[HSE06] double perovskite Ba2YBiO6: ΔH_f = -2.46 eV atom⁻¹
[r2SCAN] CaPd5 (P6/mmm): ΔH_f = -0.37 eV atom⁻¹
[r2SCAN+rVV10] monoclinic KClO3 (P21/m): ΔH_f = -0.87 eV atom⁻¹; vs experiment: formation enthalpy = -93.5 kcal/mol (monoclinic, 298 K)
[HSE06] Na2Ca3AuSb3 (Imm2): ΔH_f = -0.78 eV atom⁻¹